DFT results

| compound | space group | system | functional | remark | result |
|---|---|---|---|---|---|
| hexagonal SnNi₃ | No. 194 | uniaxially strained by +2% along [0001], zero transverse strain | r2SCAN meta-GGA | - | electronic density of states near the Fermi level (within about 0.2 eV) 0.616 states/eV per atom; elastic strain energy 4.695 meV per atom; uniaxial stress σ (positive in tension) 6.061 GPa |
| B2 ScCu | Pm-3m | - | DFT (PBEsol) | without LO-TO splitting | highest phonon wavenumber at q = 0 (without LO–TO splitting) 194 1/cm |
| GeSeTe | - | sheet, -0.5% biaxial strain in its plane | SOGGA | - | electronic density of states near the Fermi level (within about 0.2 eV) 0.621 states/eV per atom; elastic strain energy 0.760 meV per atom; average in-plane stress (tensile positive) -0.394 N/m |
| cubic Zn₇Ru | No. 225 | +1% strain applied along the [001] axis | r2SCAN meta-GGA | - | electronic density of states near the Fermi level (within about 0.2 eV) 0.467 states/eV per atom; uniaxial stress σ (positive in tension) 1.097 GPa |